Computed values

## Co at the interface of a Σ13 (320)[001] symmetric tilt bicrystal of fcc Cu, solute in place of Cu, solute density per area 1.45 nm⁻²
PBEsol results
remark: the solute's site lies off the boundary plane
magnetic moment of the Co solute: 1.57 μB

## single gas-phase pair of neutral Ne and Pt atoms, lowest-energy state found, ratio of the interatomic potential to the unscreened nuclear repulsion
scalar-relativistic r²SCAN results
remark: not checked against measurements; lacks spin-orbit coupling, which matters here
screening function (1.5 Å apart): 0.000977
screening function (1.6 Å apart): 0.000646
screening function (1.8 Å apart): 0.000316
screening function (2 Å apart): 0.000180
screening function (2.2 Å apart): 8.21e-05
screening function (2.4 Å apart): 3.66e-05